First-principles data

[MACE-MPA-0 (machine-learned potential)] TiAl3-type Pd3In, arsenic on the indium site (As_In), 1 in every 8 substituted: substitution energy = 0.80 eV
[HSE12s] Zr2Rh3Si (R-3m), indium on the silicon site (In_Si), 1 in every 4 substituted: density of states within about 0.4 eV of the Fermi energy = 0.446 states/eV per atom
[PET-OMat-S (machine-learned potential)] Ta8Ag3Au (P1): enthalpy of formation = 0.16 eV atom⁻¹
[HSE06] hexagonal gadolinium indate, silver on the indium site (Ag_In), 1 in every 6 substituted (remark: doubtful): calculated widest band gap in the vicinity of the Fermi level = 1.860 eV
[HISS+SOC] Fr2NiCl6(110) slab (Fm-3m), 10.9 Å thick film: EA = 5.64 eV
[LDA] Ti2CGe (R-3m): density of states within about 0.4 eV of the Fermi energy = 0.548 states/eV per atom
[r²SCAN] α-molybdenum ditelluride, lead on the molybdenum site (Pb_Mo), 1 in every 8 substituted (remark: doubtful: it includes the strain energy of another functional's geometry): substitution energy = 3.48 eV
[r²SCAN] SrCa2Zn2 (P4/mbm): density of states within about 0.4 eV of the Fermi energy = 0.731 states/eV per atom